First-principles data

Cu_3/m-WO3(001) (clean surface), lowest flat-lying form
functional: r2SCAN+rVV10
d_min(Cu-Cu) in the cluster: 2.29 Å
d_min to surface O: 1.85 Å
total Bader charge of the cluster: 1.06 e
net Hirshfeld spin moment of the cluster: 0.0 μ_B
cluster–substrate binding energy excluding the relaxation of the detached cluster (positive = bound): 5.46 eV